Computed values

HfPd2Au (P4/mmm) was studied in MACE-MPA-0 (machine-learned potential) (remark: without LO-TO splitting), where its highest zone-center phonon frequency equals 168 cm-1. Within r2SCAN meta-GGA, CoNi3 (#44) (remark: without LO-TO splitting) is found to have a highest zone-center phonon frequency of 299 cm-1. Ba3Pd2Cu2 (C2/m) was studied in PET-OMat-S (machine-learned potential) (remark: without LO-TO splitting), where its highest zone-center phonon frequency equals 147 cm-1. Within r2SCAN meta-GGA, Fr2I5Na3 (#12) (remark: without LO-TO splitting) is found to have a highest zone-center phonon frequency of 156 cm-1.